Si(100)-(2×1), with one OH and one H on each dimer, and every OH on the same side of the row, band of the symmetric C-H stretch of CH3 bonded to N (3 modes per cell) at the reacting site after the step O-H* + Hf(NEtMe)4 → O-Hf(NEtMe)3* + HNEtMe, 1.2 nm² cell by r2SCAN+rVV10 (remark: the product may have lower forms) -> harmonic wavenumber of the band's lowest mode 2932 cm-1, harmonic wavenumber of the band's highest mode 2951 cm-1, harmonic wavenumber (as seen by a field normal to the surface) 2944 cm-1, harmonic wavenumber (as seen by a field parallel to the surface) 2939 cm-1
α-cristobalite SiO2(101) with 4.9 NH2 per nm², band of the rock of CH3 bonded to C (mixed with the rock of CH2 bonded to C and N; the 4th highest in wavenumber of 4 such; 2 modes per cell) at the reacting site after the step N-H* + Hf(NEtMe)4 → N-Hf(NEtMe)3* + HNEtMe, 1.6 nm² cell by r2SCAN+rVV10 (remark: such values missed their lab check in r2SCAN+rVV10; one of several forms of this termination; the product may have lower forms) -> harmonic wavenumber of the band's lowest mode 786 cm-1, harmonic wavenumber of the band's highest mode 796 cm-1, harmonic wavenumber (as seen by a field normal to the surface) 787 cm-1, harmonic wavenumber (as seen by a field parallel to the surface) 794 cm-1